According to GGA-PBE, tetragonal magnesium zirconium antimonide (MgZrSb) (space group P4/nmm, tetragonal) has a net magnetization of 0.00 μ_B/atom.

At the GGA-PBEsol level, tetragonal potassium thallium telluride (KTlTe2) (space group I-4, tetragonal) shows a net magnetization of 0.00 μ_B/atom.